Computed values

[GGA-PBEsol] KAuC2 in P4/mmm, (110) surface, 12.0 Å film: conduction band minimum below the vacuum level = 3.13 eV